compound, system, functional, remark, result
"missing O atom with N added, near the boundary of amorphous Al2O3 on amorphous InGa3Zn2O8", 0.4 Å into the amorphous Al2O3 from interface 2, r2SCAN, one site in one model; the defect moves or rebonds away from this site; includes a wider rearrangement of the stack; an unsure charge correction; the same calculation in HSE06 missed its lab check, transition level above valence band of amorphous InGa3Zn2O8 (+5/+4) 0.73 eV
nitrogen on the oxygen site near the interface of a-HfO2 on a-InGa3Zn2O8, "1.1 Å into the amorphous HfO2 from interface 1, at a site bonded to 3 Hf", r2SCAN, one site in one model; includes a wider rearrangement of the stack; not converged with the cell's size; the same calculation in HSE06 missed its lab check, transition level above valence band of amorphous InGa3Zn2O8 (+5/+4) 1.26 eV; transition level above valence band of amorphous InGa3Zn2O8 (+4/-1) 1.55 eV